DFT results

When gaseous SbCl2(NCO) (name: dichloro(isocyanato)antimony) is calculated with CCSD(T)//ωB97X-D3(BJ) (remark: not checked against measurements), the vertical ionisation energy (VIE) is 10.86 eV, the IE_ad is 10.23 eV, the E(neutral) − E(anion) with both at the neutral equilibrium geometry is 0.44 eV, the adiabatic electron affinity is 1.90 eV and the vertical electron detachment energy of the anion is 3.61 eV. When P on O's site in bixbyite In2O3 (Ia-3) (charge +5, P relaxed off the site, like an interstitial beside a vacancy, no free-carrier scattering, 1e20 defects/cm³) is calculated with HSE06 (partly with r²SCAN force constants) + T-matrix and Boltzmann transport (remark: the same calculation in r2SCAN missed its lab check on dopants that give free carriers; may not be converged in the phonon mesh; rough, as an atom is too loosely held to be harmonic), the κL (300 K, defect mass perturbation only) is 12.7 W/m-K. We ran r²SCAN+rVV10//rev-vdW-DF2 on an adlayer of RhCp on Rh(211) (1.78 nm² cell) (remark: not checked against measurements; lies above a mixture of thinner and denser layers in rev-vdW-DF2; the slab's lower magnetic state isn't used) and found that its adlayer formation energy per adsorbate at 3.9/nm², with bulk Rh, gaseous CH4 and gaseous H2 as reference states is 5.20 eV. When a top Ga atom (originally bonded to 3 O) carrying 1 tfac (the surface has 1 H on its O atoms; tfac = trifluoroacetylacetonate) on β-Ga2O3 (010), clean surface (1.37 nm² cell) is calculated with r²SCAN+rVV10 (remark: the surface is metastable, as it has a lower form), the net Bader charge on the Ga atom is 2.00 e, the total Bader charge of the ligands is -0.67 e, the Ga atom outward displacement is 0.42 Å, the shortest surface bond of the Ga atom is 1.82 Å and the number of bonds still linking the Ga atom to the surface is 3.